First-principles data

r2SCAN predicts that a neutral Au interstitial in AuAg5Te8 in I-4 (28-atom cell, from the pure elements) has an E$_{form}$ of 0.60 eV.
PET-OMat-S (machine-learned potential) predicts that a neutral Rh-site vacancy (site 1 of 5) in MoFeRh$_{14}$ in P4/mmm (pure-element reservoirs, 32-atom supercell) has an E$_{form}$ of 1.65 eV.
WC gives a neutral Ta-on-Si antisite (site 7 of 7) in TaSi$_7$C$_8$ in Cm (pure-element reservoirs, 32-atom supercell) (remark: doubtful: it includes the strain energy of another functional's geometry) an E$_{form}$ of 2.78 eV.
r²SCAN+D3(BJ)-ATM gives a neutral Ti-site vacancy (site 4 of 4) in Ti$_2$CuAl in P3m1 (pure-element reservoirs, 32-atom supercell) (remark: doubtful: it includes the strain energy of another functional's geometry) an E$_{form}$ of 1.39 eV.
SevenNet-0 (machine-learned potential) predicts that a neutral C vacancy (site 2 of 3) in Zr2Ti3C5 in R-3m (40-atom cell, from the pure elements) has an E$_{form}$ of 1.02 eV.
WC gives neutral H in an interstitial position in Pb$_2$Cd$_2$SnSe$_5$ in C2/m (pure-element reservoirs, 30-atom supercell) (remark: doubtful: it includes the strain energy of another functional's geometry) an E$_{form}$ of 1.16 eV.
LDA gives a neutral S-site vacancy (site 8 of 8) in ordered Mg$_{0.125}$Hg$_{0.25}$Zn$_{0.625}$S in P3m1 (pure-element reservoirs, 48-atom supercell) (remark: doubtful: it includes the strain energy of another functional's geometry) an E$_{form}$ of 4.23 eV.
r²SCAN+D3(BJ)-ATM gives neutral Li in an interstitial position in Engel's salt (KMgH$_9$C$_2$O$_{10}$) (pure-element reservoirs, 46-atom supercell) (remark: doubtful: it includes the strain energy of another functional's geometry) an E$_{form}$ of 0.86 eV.
r²SCAN+SOC gives a neutral Al-site vacancy in MgZr$_3$Pt$_2$PdAl$_2$ in Cm (pure-element reservoirs, 27-atom supercell) (remark: doubtful: it includes the strain energy of another functional's geometry) an E$_{form}$ of 2.49 eV.
r²SCAN+rVV10 gives a neutral S-site vacancy (site 4 of 4) in Bi$_5$S$_7$ in C2/m (bismuth-rich, 36 atoms/cell) (remark: doubtful) an E$_{form}$ of 0.18 eV.
TM gives the neutral Ti self-interstitial in HfTiSi in Pnma (pure-element reservoirs, 24-atom supercell) (remark: doubtful: it includes the strain energy of another functional's geometry) an E$_{form}$ of 4.54 eV.
PBEsol gives a neutral Ta-site vacancy (14-fold site) in Ta$_8$Ir in I4/mmm (tantalum-rich, 27 atoms/cell) an E$_{form}$ of 3.74 eV.
PBEsol predicts that a neutral F-site vacancy (5-fold site) in Cs$_2$ZnF$_5$ in P4/mmm (pure-element reservoirs, 32-atom supercell) has an E$_{form}$ of 0.48 eV.
PBEsol gives neutral N in an interstitial position in Ba$_3$ScHf$_2$O$_9$ in P$\bar{3}$m1 (pure-element reservoirs, 30-atom supercell) (remark: doubtful: a missing or small moment may come from starting with too little spin, or none) an E$_{form}$ of 1.51 eV.
r2SCAN predicts that a neutral Pt-site vacancy (next to 4 Ga and 8 Pt) in HfPt$_6$Ga in P4/mmm (pure-element reservoirs, 32-atom supercell) has an E$_{form}$ of 1.28 eV.
LDA gives neutral F in an interstitial position in Ga$_5$AlAs$_3$Sb$_3$ in Cm (pure-element reservoirs, 36-atom supercell) (remark: doubtful: it includes the strain energy of another functional's geometry) an E$_{form}$ of -3.07 eV.
PBEsol gives a neutral Pt-site vacancy (11-fold site) in Pt$_2$Zn$_3$Sn$_2$ in P6$_3$/mmc (pure-element reservoirs, 42-atom supercell) an E$_{form}$ of 2.03 eV.
rev-vdW-DF2 gives a neutral Mg-on-Y antisite in Mg$_4$YPt$_2$ in P4$_2$/mnm (pure-element reservoirs, 28-atom supercell) (remark: doubtful: it includes the strain energy of another functional's geometry) an E$_{form}$ of 1.23 eV.
PBEsol gives a neutral U-on-Cd antisite in β-UCdO$_4$ (pure-element reservoirs, 24-atom supercell) an E$_{form}$ of -4.72 eV.
PET-OMat-S (machine-learned potential) gives a neutral Sb interstitial in Co2Sb3 in R-3c (30-atom cell, Co-rich) an E$_{form}$ of 2.64 eV.
PBEsol gives the neutral Ti self-interstitial in Ti$_2$N in P$\bar{3}$m1 (nitrogen-rich, 27 atoms/cell) an E$_{form}$ of 6.87 eV.
PBEsol predicts that a neutral Ir vacancy (site 2 of 3) in Ir5In3 in Cmmm (32-atom cell, In-rich) has an E$_{form}$ of 0.62 eV.
PET-MAD-S 1.6 (machine-learned potential) predicts that a neutral Ru-on-Ti antisite in TiRuGe in Pnma (pure-element reservoirs, 24-atom supercell) has an E$_{form}$ of 1.57 eV.
r2SCAN predicts that a neutral O vacancy (3-fold site) in KLa2TaO6 in R3 (30-atom cell, from the pure elements) (remark: doubtful: the cells may differ in a second way, such as a distortion that only some of them made, so their differences needn't come from the stated change) has an E$_{form}$ of 6.56 eV.
PBEsol gives a neutral In-site vacancy in ordered In$_{0.25}$Ga$_{0.25}$Al$_{0.5}$P in P222$_1$ (pure-element reservoirs, 32-atom supercell) an E$_{form}$ of 4.08 eV.
r²SCAN-L gives a neutral Cu-site vacancy in Pt$_2$CuAl in I4/mmm (pure-element reservoirs, 32-atom supercell) (remark: doubtful: it includes the strain energy of another functional's geometry) an E$_{form}$ of 0.44 eV.
r2SCAN predicts that a neutral Rh vacancy in LaMnRhGe2 in I-4m2 (30-atom cell, from the pure elements) (remark: doubtful: it includes the strain energy of another functional's geometry) has an E$_{form}$ of 2.06 eV.
HSE06 predicts that a neutral Se-on-S antisite (site 1 of 5) in Mo$_3$S$_5$Se in P3m1 (pure-element reservoirs, 36-atom supercell) (remark: doubtful: it includes the strain energy of another functional's geometry) has an E$_{form}$ of 0.26 eV.
MACE-MPA-0 (machine-learned potential) gives a neutral S-site vacancy in LiCNS in Pnma (pure-element reservoirs, 32-atom supercell) (remark: doubtful: it relaxed to a cell whose proportions differ from the given one's by over 8%) an E$_{form}$ of 1.31 eV.
PET-OMat-S (machine-learned potential) predicts that a neutral Ti vacancy (13-fold site) in Ti6PdSb2 in P31m (27-atom cell, from the pure elements) has an E$_{form}$ of 1.93 eV.
BEEF-vdW gives a neutral Au-site vacancy (site 1 of 5) in Au$_{12}$Ag$_3$Zn in P4/mmm (pure-element reservoirs, 32-atom supercell) (remark: doubtful: it includes the strain energy of another functional's geometry) an E$_{form}$ of 0.36 eV.
r2SCAN predicts that a neutral I-site vacancy in Rb$_2$ThCl$_2$I$_4$ in C2/m (pure-element reservoirs, 36-atom supercell) has an E$_{form}$ of 3.49 eV.